r2SCAN+rVV10 gives rhombohedral Al3B4N4P3 in R3m, No. 160 an atomic volume of 10.8 A^3/atom.
HSE06 hybrid DFT gives tetragonal CuZrP2 in P4/nmm, No. 129 an E_form of -0.88 eV atom⁻¹.
HSE06 hybrid DFT gives rhombohedral BaBiSeS in R3m, No. 160 (on the lattice of CaBiSeS) a computed energy band gap of 0.00 eV.
DFT (PBEsol) predicts that orthorhombic Bi3NbO7 in C2221, No. 20 (+2.4% biaxial strain in the (010) plane, other dimensions held) has a computed minimum direct energy gap of 2.118 eV.
PET-MAD-S 1.6 (machine-learned potential) gives Cu4Ga2N in I41/amd (remark: doubtful: it relaxed to a cell whose proportions differ from the given one's by over 8%) an atomic volume of 12.4 A^3/atom.
MACE-MPA-0 (machine-learned potential) gives L10 NiFe in P4/mmm, No. 123 (+4.5% shear strain between [001] and [110]) an E_strain of 8.296 meV atom⁻¹ and a shear stress component of 5.194 GPa.
PET-MAD-S 1.6 (machine-learned potential) gives VZnGa2 in I-4m2 an elastic stiffness coefficient c44 of 77.50 GPa, a Poisson's ratio ν_H in the Hill approximation of 0.213, an aggregate compressional wave velocity V_P of 5.571 km/s, a S-wave velocity of the polycrystalline material of 3.363 km/s and a Debye temperature from elastic constants of 458.0 K.
DFT (PBEsol) predicts that Co3AuN in P-4m2 (remark: not the ground state) has an atomic volume of 10.7 A^3/atom.
DFT (PBEsol) gives a 2D slab of Sn3S4Se2 (+1.5% biaxial strain in its plane) (remark: doubtful) a conduction-band effective mass of 0.36 m0.
PET-MAD-S 1.6+D3(BJ) (machine-learned potential) predicts that trigonal Fr2SnH6 in P-3m1, No. 164 has an incompressibility of 16 GPa.
DFT (PBEsol) gives Hf4Ir in Ibam (on the lattice of Hf4Co) an avg. NN distance r_NN of 2.714 Å and a ⟨d_NN⟩ (Ir site, 10-fold coordination) of 2.714 Å.
rev-vdW-DF2 gives BS in Fmm2 (on the lattice of BSe) a polycrystalline shear modulus in the Voigt-Reuss-Hill approximation of 27.02 GPa, an E_VRH of 56.65 GPa and a Poisson's ratio ν_H in the Hill approximation of 0.048.
DFT (PBEsol) predicts that tetragonal Mn4Co5 in I4/mmm, No. 139 has a net spin moment of 1.88 Bohr magnetons per atom.
TM gives BeSiSb2 in Amm2 an E_form of 0.18 eV atom⁻¹.
revTPSS predicts that monoclinic BaP3 in P21/c, No. 14 (remark: doubtful) has a conduction-band effective mass of 0.76 m0.
r2SCAN meta-GGA predicts that tetragonal Cs2ReF2I4 in I4/mmm, No. 139 (remark: doubtful) has a hole effective mass m_h* harmonically averaged over directions of 3.437 m0.